| Compound | Symmetry | Method | Result |
|---|---|---|---|
| C24H23NO5S | P1, triclinic | r²SCAN+rVV10 | effective mass of electrons 6.60 m_0 |
| Hf3Ni2Ge3 | Cmcm | DFT-r2SCAN | Hf 5d contribution to N(E_F) in states per eV per Hf atom 0.66; Ni 3d contribution to N(E_F) in states per eV per Ni atom 0.44; Ge 4s contribution to N(E_F) in states per eV per Ge atom 0.010; Ge 4p contribution to N(E_F) in states per eV per Ge atom 0.15 |
| LiNpCl6 | R-3, rhombohedral | r²SCAN+rVV10 | distance between the nearest neptunium and chlorine atoms 2.52 angstrom; distance between the nearest lithium and chlorine atoms 2.57 angstrom |
| Sn3PSe2 | I4/mmm, tetragonal | r²SCAN+rVV10 | E_f -0.26 eV/atom |
| SrAg3Al2 | Cmcm, orthorhombic | DFT-r2SCAN | stiffness coefficient c11 88.2 GPa; stiffness coefficient c12 44.3 GPa; stiffness coefficient c13 33.5 GPa; stiffness coefficient c22 111 GPa; stiffness coefficient c23 47.3 GPa; stiffness coefficient c33 129 GPa |
| Sn3Ge2Te6 | R-3m, rhombohedral | r²SCAN+rVV10 | bulk elastic modulus 37 GPa |
| HoNi2B2 | C2/c | DFT-r2SCAN | B quadrupolar coupling magnitude 0.825 MHz; B NQR frequency ν_NQR (highest line) 0.435 MHz |
| Fe5Nb(PO4)6 | P1, triclinic | r²SCAN+U shifted to the HSE06 gap | zero-frequency electronic refractive index 1.84; clamped-ion dielectric permittivity ε(∞) 3.39; real part of the complex refractive index at 589 nm 1.93; Δn (long-wavelength limit) 0.043; 589 nm birefringence 0.117; direct absorption onset at α = 1 μm⁻¹ 2.25 eV |
| WNi2Rh6 | C2/m, monoclinic | DFT-r2SCAN | logarithmic derivative of the magnetic moment with respect to volume 10.3; bulk modulus (K) 268 GPa |
| NaCuI2Br6 | P-1, triclinic | r²SCAN+rVV10 | energy above the convex hull 75 meV per atom; E_coh 2.15 eV/atom; ρ 4.38 g/cm³; formation energy with SOC -0.445 eV/atom |
| CaLa2Zn2 | P4/mbm, tetragonal | DFT-r2SCAN | DOS at the Fermi level 0.87 per eV per atom |
| Ag7Zn2Al2 | Imm2, orthorhombic | DFT-r2SCAN | maximum ρλ over the transport axes 13.3 ×10⁻¹⁶ Ω m² |
| SrEr2Se4 | Pnma, orthorhombic | r²SCAN+rVV10 | E_f -2.28 eV/atom |
| TiNi6Al5 | Immm | DFT-r2SCAN | spectral reflectance R(λ) at 450 nm 46 %; spectral reflectance R(λ) at 550 nm 48 %; spectral reflectance R(λ) at 633 nm 49 %; spectral reflectance R(λ) at 650 nm 50 % |
| Tl2LaP2S7 | C2/m, monoclinic | r²SCAN+rVV10 | E_f -0.93 eV/atom |
| Fr2CoSiO4 | Cmc21, orthorhombic | r²SCAN+U shifted to the HSE06 gap | direct absorption onset at α = 1 μm⁻¹ 4.41 eV; calculated absorption onset energy minus bandgap 0.56 eV; direct absorption onset at α = 10 μm⁻¹ 5.14 eV; absorption coefficient at 589 nm from direct transitions 0.00 per μm; photovoltaic efficiency limit of a 0.5 μm film from direct optical transitions 0.0 % |